{"compound": "Ta11Al4", "space_group": "P42/mnm", "method": "r2SCAN meta-GGA", "volume per atom [Å³/atom]": 17.3}
{"compound": "Ba6SrBi3F8", "space_group": "P4mm", "method": "r2SCAN+rVV10", "volume per atom [Å³/atom]": 25.7}
{"compound": "Ca3Y2Te2SeS2", "space_group": "R3m", "method": "r2SCAN meta-GGA", "volume per atom [Å³/atom]": 26.1}
{"compound": "ScZrN2", "space_group": "P4/mmm, #123", "method": "r2SCAN meta-GGA", "volume per atom [Å³/atom]": 11.7}
{"compound": "CaPt2AuO6", "space_group": "Cmmm, #65", "method": "r2SCAN meta-GGA", "volume per atom [Å³/atom]": 12.3}
{"compound": "SrAg2O4", "space_group": "I41/a", "method": "r2SCANh", "volume per atom [Å³/atom]": 13.6}
{"compound": "BeTi2O3", "space_group": "P-62m, #189", "method": "r2SCAN+U", "volume per atom [Å³/atom]": 9.8}
{"compound": "Zr2Os3Sb2", "space_group": "R3m, #160", "method": "r2SCAN meta-GGA", "volume per atom [Å³/atom]": 18.7}